Computed values

Compound & Case & Method & Remark & Reaction energy (each species adsorbed separately) [eV] \\
\hline
reaction Al(N(CH3)2)2(dmap)* → Al(N(CH3)2)2* + dmap* on Al-terminated NiAl(100) & dmap: 1-dimethylamino-2-propoxide & r²SCAN+rVV10//rev-vdW-DF2 & this method puts whole depositions too far uphill & -0.38 \\